Simulation summary

| crystal | symmetry | functional | energy of mixing from BeHg4Se3Te2 and BeHg4Se3S2 in the Imm2 structure [meV/atom] |
|---|---|---|---|
| Be2Hg8Se6TeS3 | C2 | r2SCAN meta-GGA | 5.882 |